DFT results

CdSbScS4 (space group I-4) by PET-OMAD-S (machine-learned potential) → wavenumber of the lowest-lying optical phonon at the Brillouin zone centre (negative if imaginary) 10.19 cm⁻¹
Ni3Fe (space group #139) by DFT (PBEsol) → formation energy -0.06 eV/atom
Y2MnAlO6 (space group #123) by DFT-LDA (remark: doubtful) → density of states at the Fermi level 0.226 states/eV per atom, largest single-site spin moment (m_max) 1.897 μ_B
Ba2PbBi2 (space group #36) by PET-OMat-S (machine-learned potential) → Voigt–Reuss–Hill shear modulus 7.81 GPa, VRH Young's modulus 20.63 GPa, Poisson's ratio from the Hill-averaged bulk and shear moduli 0.321, speed of sound (longitudinal, polycrystalline) 2.064 km/s, vt (polycrystal) 1.059 km/s, Debye temperature (elastic) 100.9 K
gallium(II) selenide (space group #194) by PBE+D3(BJ) → formation energy -0.30 eV/atom [experimental value: GaSe (phase not stated): formation enthalpy = -38 kcal/mol (298 K)]
Bi3SbTe6 (space group #160), ε_biax = +2% in the (0001) plane by r2SCAN meta-GGA → calculated smallest direct gap 0.246 eV
rhombohedral BaTiO3 (space group R3m) by GW (G0W0@LDA) → calculated band gap 3.74 eV [experimental value: BaTiO3 (P4mm): band gap = 3.25 eV]
t-hafnia, -1% strain applied along the [001] axis by DFT (PBE) → E(ε) − E(0) 1.031 meV per atom, uniaxial stress (tension positive) -2.912 GPa
Mg2CdZnSe4 (space group #123), ε_biax = -2.25% in the (110) plane by DFT (PBEsol) → calculated band gap 0.00 eV
h-BN (space group P63/mmc) by GW (G0W0@PBE) → calculated band gap 4.87 eV [experimental value: band gap = 6.4 eV (hexagonal, approximate)]
MoS2, sheet, +1% uniaxial strain along a shortest lattice vector by Stillinger-Weber (force field) (remark: without LO-TO splitting) → highest optical phonon frequency at Γ 506 cm⁻¹
PbAl2HfO6 (space group #123) by r2SCAN+rVV10 → mean atomic volume 10.1 Å³ per atom
PbCdSe2 (space group #166) by revPBE → wavenumber of the lowest-lying optical phonon at the Brillouin zone centre (negative if imaginary) 47.37 cm⁻¹
SnSi5 (space group #156) by r2SCAN meta-GGA → Voigt–Reuss–Hill shear modulus 56.83 GPa, VRH Young's modulus 138.7 GPa, elastic stiffness c11 164.2 GPa, elastic stiffness c12 44.63 GPa, elastic stiffness c13 36.36 GPa
Hf2ZrTi2N5 (space group #44), ε_biax = +1.6% in the (100) plane by LAK → DOS near EF (about ±0.2 eV) 0.397 states/eV per atom
Nb2ZrMoO8 (space group #25) by revTPSS (remark: doubtful) → DOS near EF (about ±0.4 eV) 0.406 states/eV per atom, spin polarization near EF 63.25 %
Sr2TiPbO6 (space group Amm2) by LDA+U → calculated smallest direct gap 1.625 eV
GaAlN2 (space group Pm), +2.4% biaxial strain in the (010) plane by DFT (PBEsol) → electron effective mass 0.23 m_e
simple cubic silicon by DFT (PBE) → elastic stiffness c44 12.45 GPa, Poisson's ratio from the Hill-averaged bulk and shear moduli 0.373 [experimental value: Si (cubic, Fd-3m): Poisson's ratio = 0.28]
Cu3In2GaO6 (space group #164) by PBEsol+U → mean atomic volume 12.7 Å³ per atom
NaNbO2 (space group P-3m1) by DFT (PBE) → calculated band gap 0.00 eV
YScN2 (space group P4/mmm) by r2SCAN meta-GGA → Debye temperature (elastic) 735.5 K
NbSi6C7 (space group #160) by MACE-MPA-0 (machine-learned potential) → mean atomic volume 11.1 Å³ per atom
TiZrC2 (space group #129), constrained to the HfZrC2 lattice by DFT (PBE) → calculated band gap 0.00 eV